Calculated properties

| Compound | Symmetry | Theory | Volume [Å³ per atom] |
|---|---|---|---|
| Sr₃Ge₂O₇ | I4/mmm, No. 139 | r2SCAN meta-GGA | 12.1 |